Simulation summary

formula  theory  remark  segregation energy relative to the most stable site in bulk Au (negative = favourable) [eV]
carbon impurity diffusion along the Σ7 [-111](321) STGB of FCC gold  DFT (r2SCAN)  this method missed its lab check  -0.76